Crystal & Symmetry & Case & Theory & Remark & Hole mass (harmonic mean over directions) [m_e] \\
\hline
Sr2HfTiO6 & I4/m & - & r2SCAN & doubtful & 2.027 \\
Li$_{3}$NbS$_{4}$ & P$\bar{4}$3m & +2.25% biaxial strain in the (001) plane & PBE & doubtful & 2.193 \\
Ge2N2O & Cmc21 & - & PBE+D3 & - & 1.598 \\
Cs2Sn2Cl3Br3 & P4mm & +1.6% biaxial strain in the (110) plane, other dimensions held & LDA & - & 0.191 \\
Ba$_{2}$LaTaO$_{6}$ & C2/m & - & r2SCAN & doubtful & 1.932 \\
KScZr$_{2}$O$_{6}$ & Amm2 & - & PBEsol & - & 1.784 \\
SrCaTiSnO$_{6}$ & P4mm & - & PBE & doubtful & 1.266 \\
K$_{5}$CuSb$_{2}$ & R$\bar{3}$m & -1.2% biaxial strain in the (0001) plane & vdW-DF-cx & doubtful & 1.110 \\
PZT 50/50 & P4/mmm & - & r²SCAN+rVV10 & - & 0.462 \\
Cd$_{6}$HgSeTe$_{6}$ & Cm & - & PBEsol & doubtful: the gap is so narrow that the bands may be inverted & 0.062 \\
silicon dioxide & Ama2 & -2% biaxial strain in the (100) plane & PBEsol & doubtful & 4.488 \\
Ba$_{2}$ZrPbO$_{6}$ & I4/m & - & rev-vdW-DF2 & doubtful & 1.491 \\